Calculated properties

Crystal & Symmetry & Case & Method & Calculated band gap [eV] \\
\hline
VAgK2Se4 & Fddd & (100) surface, thickness t = 5.9 Å & DFT (r2SCAN) & 0.3 \\